Q: What does PET-MAD-S 1.6 (machine-learned potential) give for Y₃Au₂Ga (P4/mmm, #123)?
A: The elastic constant C44 is 32.12 GPa, the Poisson's ratio (Hill average) is 0.324, the longitudinal speed of sound in a polycrystal is 3.579 km/s, the transverse speed of sound in a polycrystal is 1.825 km/s and the elastic Debye temperature is 213.9 K.

Q: What does PET-OMat-S (machine-learned potential) give for Co₂NiCu₃ (P3m1, #156)?
A: The elastic constant C44 is 53.49 GPa and the Poisson's ratio (Hill average) is 0.323.

Q: What does rigid-ion Morse (force field) give for SrZnO₂ (P3₁21, #152)?
A: The elastic constant C44 is 26.30 GPa, the highest zone-centre vibration of the computed cell is 718.2 cm⁻¹, the Poisson's ratio (Hill average) is 0.364, the longitudinal speed of sound in a polycrystal is 4.933 km/s, the transverse speed of sound in a polycrystal is 2.278 km/s and the elastic Debye temperature is 306.7 K.

Task: estimate the PET-OMat-S (machine-learned potential) result for CaRuIrSi₂ (I-4m2, #119).
Answer: elastic constant C44 69.29 GPa, Poisson's ratio (Hill average) 0.255, longitudinal speed of sound in a polycrystal 5.470 km/s, transverse speed of sound in a polycrystal 3.136 km/s and elastic Debye temperature 403.1 K